Calculated properties

Task: estimate the DFT (LDA) result for Mo substituting for In (site 1 of 2) in InSb-IV (Cmcm) (1 in 12).
Answer: density of states within about 0.4 eV of the Fermi level 0.457 states/eV per atom, spin polarisation near the Fermi level 2.59 %, net spin moment of the cell 1.827 μB and largest spin moment on one atom 1.716 μB

Task: estimate the DFT-PBEsol result for Fe11CoNi4 (C2/m).
Answer: density of states within about 0.4 eV of the Fermi level 1.015 states/eV per atom, spin polarisation near the Fermi level -34.18 % and largest spin moment on one atom 2.551 μB

Q: What does DFT (LDA) give for Pd9CuIn2 (P4/mmm)?
A: The density of states within about 0.4 eV of the Fermi level is 0.864 states/eV per atom.

Q: What does DFT-PBEsol give for Al substituting for Si in Y3Si2 (P4/mbm) (25% Al)?
A: The density of states within about 0.4 eV of the Fermi level is 0.878 states/eV per atom.